According to DFT (r2SCAN), a Zn atom (neighbours O at 1.86 and 1.99 Å; H at 1.63 and 1.87 Å; nearest metal Zn at 2.84 Å; 1.63 Å from the defect) at an O vacancy holding two H (charge 0; as two H on metals; the missing O was bonded to 2 Ga and 1 Zn; nearest metals Zn at 1.7 Å, Ga at 2.0 Å, Ga at 2.7 Å, Zn at 2.8 Å and Zn at 3.5 Å) in underdense amorphous InGaZnO4 of density 5.24 g/cm³ (remark: such values missed their lab check; a learned potential made the glass; includes a lasting rearrangement of the glass) has a ⁶⁷Zn quadrupole coupling constant (C_Q) of 34.1 MHz and an asymmetry parameter η of the electric field gradient tensor of 0.59.